Simulation summary

HSE predicts that a vacancy of Mo beside O on Se's site in free-standing monolayer 2H-MoSe2 (remark: may be a broken-symmetry spin state; such sites, shapes and spins missed their lab check) has a total magnetic moment (spin only) in charge state -1 of 1 μB and a total magnetic moment (spin only) in charge state -2 of 2 μB.
HSE gives O_i point defect near the interface of a-HfO2 on a-Al2O3 (5.1 Å into the amorphous Al2O3 from interface 2, bonded to 2 O at charge +2, bonded to 3 Al at charge -2) (remark: one site in one model; the defect moves or rebonds away from this site) a net spin moment, q = 0 of 0.00 μB, a nearest-neighbour distance of the O atom (O–Al), q = 0 of 1.797 Å and an IAO atomic charge of O for the defect in charge state 0 of -0.89 e.
HSE predicts that interstitial O near SiO2 on the (0001)/(000-1) faces of 4H-SiC, model 3 (0.3 Å into the 4H-SiC from interface 1, the Si face, (0001), of 4H-SiC against SiO2, bonded to 2 Si at charge 0, bonded to 2 Si at charge -2) (remark: one site in one model; the defect moves or rebonds away from this site) has a net spin moment, q = 0 of 0.00 μB, a nearest-neighbour distance of the O atom (O–Si), q = 0 of 1.611 Å and an IAO atomic charge of O for the defect in charge state 0 of -0.91 e.
HSE gives the C-for-O substitution with H introduced near the bixbyite In2O3(001)/amorphous Al2O3 heterointerface (6.2 Å into the bixbyite In2O3 from interface 1) (remark: one site in one model) a net spin moment, q = +3 of 0.00 μB.
HSE gives an O vacancy near the interface of HfO2/SiO2 on Si(001) (model 2) (1.6 Å into the amorphous SiO2 from interface 3, the second interface of SiO2 with HfO2, at a site bonded to 1 Hf + 2 Si) (remark: one site in one model; the defect moves or rebonds away from this site) a net spin moment, q = +2 of 0.00 μB and a min. Si-Hf distance across vacancy (charge state +2) of 3.37 Å.
HSE gives a regular Zn atom (as a self-trapping site) near the interface of amorphous HfO2 on amorphous InGaZn4O7 (4.4 Å into the amorphous InGaZn4O7 from interface 2, at a site bonded to 4 O) (remark: one site in one model) a net spin moment, q = 0 of 0.00 μB.
HSE predicts that nitrogen vacancy near the Si3N4/GaN(1-100) interface (1.6 Å into the GaN from interface 2, at a site bonded to 4 Ga) (remark: one site in one model) has a net spin moment, q = -1 of 0.00 μB and a shortest Ga–Ga internuclear distance across the vacancy with defect charge q = -1 of 2.66 Å.
HSE gives an interfacial N dangling bond backed by three Ga, with F added, in SiO2 on the polar faces of Al0.25Ga0.75N (1.1 Å into the Al0.25Ga0.75N from interface 2, the N face, (000-1), of Al0.25Ga0.75N against SiO2) (remark: one site in one model; the passivant also bonds to other atoms) a net spin moment, q = +1 of 1 μB, a nearest-neighbour distance of the F atom (F–N), q = +1 of 1.366 Å, an IAO atomic charge of F for the defect in charge state +1 of -0.08 e and a largest atomic Hirshfeld spin population, on N, charge state +1 of 0.70 μB.
HSE predicts that a Ga vacancy near the interface of SiO2 on GaN(1-100) (4.3 Å into the GaN from interface 2, at a site bonded to 4 N) (remark: one site in one model) has a net spin moment, q = -2 of 1 μB, a shortest N–N internuclear distance across the vacancy with defect charge q = -2 of 3.48 Å and a largest atomic Hirshfeld spin population, on N, charge state -2 of 0.75 μB.
HSE predicts that V_As near the interface of coherently strained In0.5Ga0.5As on InP(001) (6.6 Å into the In0.5Ga0.5As from interface 1, at a site bonded to 2 Ga + 2 In) (remark: one site in one model; the defect moves or rebonds away from this site) has a net spin moment, q = -3 of 0.00 μB and a min. Ga-In distance across vacancy (charge state -3) of 2.66 Å.
HSE gives O_i point defect near the interface of a-Al2O3 on a-InGa3Zn2O8 (0.2 Å into the amorphous Al2O3 from interface 1, bonded to 1 Ga + 1 O at charge +1, bonded to 2 Ga + 1 Zn at charge -2) (remark: one site in one model) a net spin moment, q = +1 of 1 μB, a shortest bond length of the O atom, to O, charge state +1 of 1.299 Å, an IAO atomic charge of O for the defect in charge state +1 of -0.18 e and a largest atomic Hirshfeld spin population, on O, charge state +1 of 0.54 μB.
r2SCAN+rVV10 predicts that one boron atom on suspended defect-free monolayer 1H-WSe2 (where it lands) (remark: bonds of the sheet break open) has a total magnetization of 1 μB.
HSE gives an O vacancy with added 2 H near the interface of Al2O3 on Ga-terminated GaAs(001) (0.1 Å into the amorphous Al2O3 from interface 1, the upper cation-terminated (001) face of GaAs against Al2O3) (remark: one site in one model) a net spin moment, q = 0 of 0.00 μB.
HSE gives V_Al near the interface of coherently strained Al0.25Ga0.75N on GaN(0001) (4.2 Å into the Al0.25Ga0.75N from interface 1, the Ga face, (0001), of GaN against Al0.25Ga0.75N, at a site bonded to 4 N) (remark: one site in one model) a net spin moment, q = -3 of 0.00 μB and a shortest N–N internuclear distance across the vacancy with defect charge q = -3 of 3.51 Å.
HSE gives Sn substituting for Zn near the a-Al2O3/a-InGaZn4O7 interface (2.7 Å into the amorphous InGaZn4O7 from interface 2, at a site bonded to 4 O) (remark: one site in one model) a net spin moment, q = +1 of 1 μB, a nearest-neighbour distance of the Sn atom (Sn–O), q = +1 of 1.980 Å, an IAO atomic charge of Sn for the defect in charge state +1 of 1.23 e and a largest atomic Hirshfeld spin population, on Sn, charge state +1 of 0.26 μB.
HSE gives an O vacancy near the o-HfO2(100)/a-SiO2 interface (3.0 Å into the orthorhombic HfO2 from interface 1, at a site bonded to 4 Hf) (remark: one site in one model) a net spin moment, q = -2 of 0.00 μB and a shortest Hf–Hf internuclear distance across the vacancy with defect charge q = -2 of 3.28 Å.
HSE predicts that O_i close to the Si(001)–HfO2 boundary (7.8 Å into the Si from interface 2, the lower (001) face of Si against HfO2, bonded to 2 Si at charge 0) (remark: one site in one model) has a net spin moment, q = 0 of 0.00 μB, a nearest-neighbour distance of the O atom (O–Si), q = 0 of 1.612 Å and an IAO atomic charge of O for the defect in charge state 0 of -0.92 e.
HSE predicts that a complex of one oxygen vacancy and 2 hydrogen atoms near the interface of Si4O5N2 on Si(001) (1.5 Å into the amorphous Si4O5N2 from interface 1) (remark: one site in one model; its depth differs with its charge) has a net spin moment, q = +1 of 1 μB and a largest atomic Hirshfeld spin population, on Si, charge state +1 of 0.47 μB.
HSE gives missing O atom with H added, near the boundary of amorphous La2O3 on amorphous SiO2 (3.1 Å into the amorphous La2O3 from interface 1) (remark: one site in one model; the passivant doesn't stay bonded at the defect; its depth differs with its charge) a net spin moment, q = +2 of 1 μB, a nearest-neighbour distance of the H atom (H–O), q = +2 of 0.980 Å, an IAO atomic charge of H for the defect in charge state +2 of 0.32 e and a largest atomic Hirshfeld spin population, on La, charge state +2 of 0.29 μB.
HSE gives a normal Ge–Ge bond carrying 2 additional H atoms close to the interface of Ge(001) with nitrided GeO2 (1.1 Å into the Ge from interface 2) (remark: one site in one model; the passivant doesn't stay bonded at the defect; its depth differs with its charge) a net spin moment, q = +3 of 1 μB and a largest atomic Hirshfeld spin population, on Ge, charge state +3 of 0.41 μB.
HSE gives N substituting for O near the a-HfO2/a-In3GaZn2O8 interface (0.5 Å into the amorphous In3GaZn2O8 from interface 1, at a site bonded to 1 Ga + 1 Hf + 1 Zn) (remark: one site in one model; its depth differs with its charge) a net spin moment, q = +4 of 1 μB, a nearest-neighbour distance of the N atom (N–O), q = +4 of 1.308 Å, an IAO atomic charge of N for the defect in charge state +4 of 0.05 e and a largest atomic Hirshfeld spin population, on N, charge state +4 of 0.60 μB.
HSE predicts that a Ga vacancy with added H near the interface of amorphous HfO2 on amorphous InGaZnO4 (1.0 Å into the amorphous InGaZnO4 from interface 1) (remark: one site in one model; a broken-symmetry spin state) has a net spin moment, q = +4 of 0.00 μB, a nearest-neighbour distance of the H atom (H–O), q = +4 of 0.963 Å, an IAO atomic charge of H for the defect in charge state +4 of 0.39 e and a largest atomic Hirshfeld spin population, on O, charge state +4 of -0.51 μB.
HSE gives N substituting for O near the a-HfO2/a-InGa3Zn2O8 interface (5.5 Å into the amorphous HfO2 from interface 1, at a site bonded to 4 Hf) (remark: one site in one model) a net spin moment, q = +2 of 1 μB, a nearest-neighbour distance of the N atom (N–O), q = +2 of 1.332 Å, an IAO atomic charge of N for the defect in charge state +2 of -0.36 e and a largest atomic Hirshfeld spin population, on N, charge state +2 of 0.55 μB.
HSE gives interstitial H near the interface of Al2O3 on cation-terminated In0.5Ga0.5As(001) (7.3 Å into the In0.5Ga0.5As from interface 1, the upper cation-terminated (001) face of In0.5Ga0.5As against Al2O3, bonded to 1 As at charge +1, bonded to 1 Ga at charge -1) (remark: one site in one model) a net spin moment, q = +1 of 0.00 μB, a nearest-neighbour distance of the H atom (H–As), q = +1 of 1.531 Å and an IAO atomic charge of H for the defect in charge state +1 of -0.04 e.